First-principles data

N-vacancy defect near the interface between Al2O3 and Al0.25Ga0.75N(0001), interface 2: N-polar Al0.25Ga0.75N(000-1) against Al2O3, site 6.1 Å into Al0.25Ga0.75N with 4 Ga neighbours by r2SCAN meta-GGA (remark: one site in one model; a metastable level in HSE06; not converged with the cell's size; the same calculation in HSE06 missed its lab check) => transition level above valence band of Al0.25Ga0.75N (+3/+2) 0.39 eV
substitutional Se on the site of a threefold N with two Ga and one Al neighbours, near the SiO2/polar Al0.25Ga0.75N interface, depth 1.1 Å in the Al0.25Ga0.75N, N-polar (000-1) face against SiO2, interface 2 by HISS (remark: one site in one model; its depth differs with its charge; the same calculation in HSE06 missed its lab check) => transition level above valence band of Al0.25Ga0.75N (+2/+1) 0.21 eV
Si on Ga's site near the interface of Si3N4 on the polar faces of Al0.25Ga0.75N, 3.2 Å into the Al0.25Ga0.75N from interface 1, the metal face, (0001), of Al0.25Ga0.75N against Si3N4 by HSE06 hybrid DFT (remark: one site in one model; one charge is only metastable; this method missed its lab check) => transition level above valence band of Al0.25Ga0.75N (0/-1) 3.82 eV